With PBEsol + Landauer transport, we obtain for the CsCl-type NiAl(110) / Al-terminated θ-CuAl2(110) junction (stack given from the bottom up, 7/4 in-plane cell matching, maximum strain 2.6%, parallel close-packed rows) (remark: the same calculation in r2SCAN missed its lab check on sharp joins of pure metals; an idealized interface; may not be converged; a lower structure may exist) an ASR (area-specific resistance) of 0.926 fΩ m², an average interface reflection coefficient for electrons coming from the NiAl below of 50.9 %, an average reflection probability of electrons arriving from the overlying CuAl2 of 42.9 % and a conductance per area from the Landauer formula of 0.5064 ×10¹⁵ S/m². With r2SCAN+rVV10, we obtain for the reaction SiH2Cl2(g) → SiHCl2* + H* (dissociative adsorption) at two neighbouring top atoms (bare Si and bare Si) on H-terminated Si(111) except at the reaction site (cell cross-section 1.15 nm² parallel to the surface) a TS distance between the two Si atoms that become bonded of 2.96 Å, a transition-state interatomic distance of the H–Si bond made in the reaction of 2.11 Å, a TS bond length of the Si–H bond that is cleaved of 1.56 Å and a lower-bound estimate of the transition structure's imaginary frequency of 257 cm^-1. With harmonic transition-state theory on RPBE//rev-vdW-DF2, we obtain for the H-transfer step from adsorbed CH3C(CH3)C(CH3)CH3 to the Ru(10-15) surface, CH3C(CH3)C(CH3)CH3* → CH3C(CH2)C(CH3)CH3* + H* a log10 k_fwd (s⁻¹) at 200 °C of 11.7, a log10 k_fwd (s⁻¹) at 300 °C of 11.9, a log10 k_fwd (s⁻¹) at 400 °C of 12.1, a log10(k_rev/s⁻¹) at 300 °C, per site at unit coverages of 6.9 and a log10 of the reactive sticking coefficient at 300 °C of -3.3. With transition-state theory on r2SCAN+rVV10, we obtain for the reaction [C5H7O2]* + Mo(MeCp)(CO)2(NO) → [C5H7O2]Mo(MeCp)(CO)(NO)* + CO (Mo(MeCp)(CO)2(NO) = dicarbonyl(methylcyclopentadienyl)(nitrosyl)molybdenum) at a full inhibitor layer of acetylacetone (enol) (bound by Hacac + NH2* → C5H7O2* + NH3; 3.4 per nm²), less one molecule per cell, on non-crystalline Si3N4 with 4.3 surface NH2 and 4.3 surface NH per square nanometer (1.16 nm² supercell, gas pressure 10 Pa) (remark: not checked against measurements; an unconfirmed saddle; its edge-sharing tetrahedra may be unusually reactive; one patch of a glass that a learned potential made; the slab has a lower form; with estimated vibrations) an Arrhenius activation energy of the surface reaction starting from the adsorbed state at 250 °C of 1.65 eV, a log10 of the frequency factor for reaction of the adsorbed molecule in s⁻¹ at 250 °C of 13.1, a lg(k/s⁻¹) for the reaction starting from the adsorbed state, 250 °C of -2.8, a log10 of the reverse rate constant in s⁻¹ at 250 °C of 5.3 and a log10 of the reactive sticking probability at 250 °C of -13.8. Calculations on Ir(CH2CHCH2)3 adsorbed on Si-terminated IrSi(011) (axes b < a < c) with r2SCAN+rVV10//rev-vdW-DF2 (remark: the same calculation in rev-vdW-DF2 missed its lab check) yield a binding energy to the surface (negative if bound) of -2.62 eV and a formation energy E_f with respect to solid iridium and gaseous CH4 and H2 of 9.20 eV. With r2SCAN + a Boltzmann size-effect model, we obtain for Hf2PbC MAX phase ((0001) surface orientation, [11-20] transport direction, no grain boundaries, purely diffuse surface scattering) (remark: not checked against measurements; its bulk resistivity comes from a calculation that missed its lab check) a thin-film resistivity at 295 K and 5 nm thickness of 16.1 micro-ohm cm, a thin-film resistivity at 295 K and 10 nm thickness of 14.3 micro-ohm cm and a thin-film resistivity at 295 K and 20 nm thickness of 13.3 micro-ohm cm. Calculations on one impact of a neutral 14.3 eV Xe atom on bare Pt(111) (incident at 45° from the normal, on a line that passes 1.61 Å from Pt at the top and 0.84 Å from Pt at the top, slab at 0 K, depths below the host's highest atom, negative above it) with r2SCAN molecular dynamics (remark: one trajectory, not a mean) yield a projectile–nearest-atom separation at 77.3 fs of 2.07 Å, a projectile–nearest-atom separation at 91.3 fs of 2.26 Å, a projectile–nearest-atom separation at 144.9 fs of 2.64 Å, a projectile–nearest-atom separation at 196.9 fs of 3.38 Å, a projectile–nearest-atom separation at 231.3 fs of 4.08 Å and a projectile–nearest-atom separation at 283 fs of 4.80 Å. With r2SCAN (VASP), we obtain for interstitial Pd at the coherent twin boundary on (111) in Ge (Fd-3m) (charge 0, relative to its lowest site in the bulk) (remark: not checked against measurements; the reference site may not be converged) an E_site at d = 0.0 Å from the fault center (next to 6 Ge, min. of 2 distinct values) of -0.043 eV, a higher of 2 distinct segregation energies at 0.0 Å from the fault centre with 6 germanium neighbours of 0.070 eV, an E_site at d = 1.4 Å from the fault center (next to 6 Ge) of -0.107 eV, an E_site at d = 3.2 Å from the fault center (next to 6 Ge) of -0.010 eV, an E_site at d = 6.4 Å from the fault center (next to 6 Ge) of 0.004 eV and an E_site at d = 8.2 Å from the fault center (next to 6 Ge) of 0.021 eV. Calculations on a Zn atom (bonded to 4 O; 2.85 Å from the defect) at an O vacancy holding one H (charge -1; as H on metal; the missing O was bonded to 1 In, 1 Ga and 1 Zn; nearest metals Ga at 1.7 Å, Zn at 1.9 Å, Zn at 2.9 Å, In at 3.2 Å and In at 3.6 Å) in InGaZnO4 in a low-density amorphous state at 5.24 g/cm³ with r²SCAN (remark: not checked against measurements; a learned potential made the glass; it may ionize in a larger cell; metals trap two of the electrons, and in HSE06 such forms are almost never as stable as charge +1; without the cell's charged background, about 0.2 eV higher per unit of positive charge; with the core hole its sign may differ) yield an initial-state zinc 1s core-electron binding energy minus its mean value in the film without defects of 0.37 eV and a defect-induced initial-state shift in the Zn 1s binding energy of the same atom of -0.03 eV. With r²SCAN, we obtain for the asymmetric Σ9 [1-10] (111)//(-1-15) tilt boundary in face-centered cubic rhodium a min. Rh-Rh interatomic distance, d_min of 2.49 Å. Calculations on the gas-phase dissociative ionization e⁻ + SnCl2(NCMe) → SnCl2 + MeCN⁺ + 2 e⁻ (NCMe: acetonitrile) with PBE0-D3(BJ)//ωB97X-D3(BJ) (remark: not checked against measurements) yield a thermochemical threshold at 0 K of 12.40 eV. Calculations on a lithium-on-tungsten substitution in 2H-WSe2 with r2SCAN+rVV10 with HSE06 band edges (remark: a lower state may be missing) yield a max. stable charge state q of 0.00 e.